{"formula": "O vacancy with added 2 H near the interface of orthorhombic Hf0.5Zr0.5O2(100) on amorphous SiO2", "case": "in o-Hf0.5Zr0.5O2, 0.7 Å away from interface 1", "xc": "DFT (r2SCAN)", "remark": "one site in one model; a metastable level in HSE06; the passivant doesn't stay bonded at the defect; its depth differs with its charge; the same calculation in HSE06 missed its lab check", "transition level above valence band of orthorhombic Hf0.5Zr0.5O2 (+4/+3) [eV]": 2.92, "transition level above valence band of orthorhombic Hf0.5Zr0.5O2 (+3/+2) [eV]": 0.78}
{"formula": "initially bare bixbyite In2O3(111), after adsorbing 5.1 HCl per nm²", "case": "1.78 nm² cell", "xc": "r2SCAN+rVV10", "remark": "a rebuilt layer, which a real surface needn't reach", "mean Bader charge before the modification (surface In bonded to 1 Cl of the added atoms) [e]": 1.90, "mean Bader charge after the modification (surface In bonded to 1 Cl of the added atoms) [e]": 1.93, "mean length of the intact back bonds to O before the modification (surface In bonded to 1 Cl of the added atoms) [Å]": 2.168, "mean length of the intact back bonds to O after the modification (surface In bonded to 1 Cl of the added atoms) [Å]": 2.190}
{"formula": "InGaZnO4", "sg": "P2/m", "case": "Zn–Sn defect pair (Zn_Ga–Sn_Ga), net charge 0, row-wise ordering of Ga and Zn atoms", "xc": "DFT (r2SCAN)", "Bader charge of O (one atom 3.3 Å from the defect's centre) [e]": -1.29, "Bader charge of O (one atom 3.4 Å from the defect's centre) [e]": -1.30, "Bader charge of Zn (mean over 2 atoms 4.3 Å from the defect's centre) [e]": 1.33}
{"formula": "surface reaction between Al(CH3)2* and MoO2I2* giving Al(CH3)2I* and MoO2I* on molybdenum (321)", "xc": "optB88-vdW//rev-vdW-DF2", "remark": "the same calculation in rev-vdW-DF2 missed its lab check; the barrier may be too low, as DFT didn't follow the whole path; only an estimate, as no saddle converged; the top lies below the separated reactants or products", "activation barrier from the separately adsorbed reactants [eV]": 0.14}
{"formula": "gas-phase electron-impact dissociative ionization RuF2Cl + e⁻ → F⁺ + RuFCl + 2e⁻", "xc": "CCSD(T)//ωB97X-D3(BJ)", "remark": "not checked against measurements", "thermochemical threshold energy at 0 K [eV]": 20.65}
{"formula": "one C atom on free-standing monolayer h-BN with a single N vacancy", "case": "the relaxed defect's two sides differ, and one is called the upper", "xc": "r2SCAN+rVV10", "remark": "r2SCAN+rVV10 missed the one such barrier measured; the atom falls into the opening, which then holds it; a hop in from further out wasn't calculated", "barrier to pass through the sheet from where it lands (from above) [eV]": 0.00, "barrier to pass through the sheet from where it lands (from below) [eV]": 0.00}
{"formula": "amorphous In-Ga oxide (In:Ga = 3:1)", "case": "O atom (bonded to 3 In and 1 Ga; 2.71 Å from the defect) at interstitial H (charge +1; as a hydroxyl; nearest metals In at 2.5 Å, In at 2.7 Å, In at 2.7 Å, Ga at 2.8 Å and Ga at 2.9 Å)", "xc": "LAK on r2SCAN geometries", "remark": "such values missed their lab check; a learned potential made the glass; includes a lasting rearrangement of the glass", "quadrupole coupling C_Q of ¹⁷O [MHz]": -2.30}
{"formula": "AlF3 (amorphous)", "case": "reaction Al* + F* + Hacac(g) → Al(acac)* + HF(g) at a top Al atom (originally bonded to 5 F), A = 1.39 nm² per surface cell", "xc": "RPBE//r2SCAN+rVV10", "remark": "not checked against measurements; one site of one small amorphous model", "reaction energy of the ligand's uptake [eV]": 0.07}
{"formula": "short-circuited VN(001)/wurtzite AlN(0001)/VN(001) capacitor", "case": "monodomain film of 8 cation layers, rocksalt VN electrodes strained to the film lattice, sharp interfaces, layer index increasing along P", "xc": "r2SCAN+rVV10", "remark": "not checked against measurements; the electrode is strained by up to 7.3%; an electrode reconstructed", "mean cation Bader charge in cation plane 7 [e]": 2.40, "mean cation Bader charge in cation plane 8 [e]": 2.37}
{"formula": "MgO", "sg": "Fm-3m", "case": "B on Mg's site next to F on O's site, charge +1, Cs symmetry, atom: the defect's B, with 3 O and 3 Mg as neighbours", "xc": "DFT (r2SCAN)", "single-atom (Einstein) wavenumber (stiffest axis, with all other atoms held) [cm-1]": 708, "single-atom (Einstein) wavenumber (middle axis, with all other atoms held) [cm-1]": 661, "single-atom (Einstein) wavenumber (softest axis, with all other atoms held) [cm-1]": 640}
{"formula": "surface reaction CH3C(C)CHC(ads) + O(ads) → CH2C(C)CHC(ads) + OH(ads) on Ru(0001)", "xc": "harmonic transition-state theory on RPBE//rev-vdW-DF2", "log10 of the forward rate constant in s⁻¹ (200 °C, per site at unit coverages)": -3.2, "log10 of the forward rate constant in s⁻¹ (300 °C, per site at unit coverages)": -0.4, "log10 of the forward rate constant in s⁻¹ (400 °C, per site at unit coverages)": 1.5, "log10 of the backward rate constant in s⁻¹ (300 °C, per site at unit coverages)": 6.8}
{"formula": "α-cristobalite SiO2(101) with 4.9 single silanols per nm²", "case": "etch step (*NH)2(*O)SiF + HCl(g) → (*NH)(*O)SiClF···*NH2 (HCl adding across the Si-N back bond; NH in place of two of the site's O neighbours), 1.63 nm² cell", "xc": "rev-vdW-DF2//r2SCAN+rVV10", "remark": "r2SCAN+rVV10 missed its lab check on barriers; the saddle covers only part of the step", "activation barrier (from the adsorbed state) [eV]": 0.53, "transition-state energy (relative to the separated reactants) [eV]": 0.18, "reverse barrier [eV]": 0.18}
{"formula": "non-crystalline In–Ga–Zn oxide with [In]:[Ga]:[Zn] = 4:2:3", "case": "In atom (bonded to 6 O; 3.14 Å from the defect) at interstitial H (charge -1; as a hydroxyl; nearest metals In at 2.4 Å, In at 2.5 Å, Ga at 2.9 Å, Ga at 2.9 Å and In at 3.1 Å)", "xc": "LAK on r2SCAN geometries", "remark": "such values missed their lab check, which had only other elements; a learned potential made the glass; it may ionize in a larger cell; metals trap two of the electrons, and in HSE06 such forms are almost never as stable as charge +1; includes a lasting rearrangement of the glass", "quadrupole coupling C_Q of ¹¹⁵In [MHz]": -49}
{"formula": "gaseous InCl(NSi2H6)", "case": "name: chloro(disilylamido)indium", "xc": "ωB97M-V//ωB97X-D3(BJ)", "remark": "not checked against measurements", "adiabatic ionization energy [eV]": 7.38}
{"formula": "parallel bilayer of H-MoTe2 midway between AbA BcB and AbA CaC stacking", "case": "in-plane lattice strained +1% along both axes, site letters run upward, cations lowercase and anions uppercase", "xc": "HSE06-D3(BJ) on r2SCAN+rVV10 geometries", "remark": "not checked against measurements; sensitive to the layer spacing, which this method didn't relax", "energy relative to AbA BcB stacking [meV per unit cell]": 44.16}
{"formula": "amorphous Al2O3 with 7.2 OH per nm²", "case": "butanoic acid adsorbed, 1.11 nm² cell", "xc": "rev-vdW-DF2//r2SCAN+rVV10", "remark": "not checked against measurements; one patch of a glass that a learned potential made; the slab has a lower form", "molecular adsorption energy (negative if bound) [eV]": -1.40}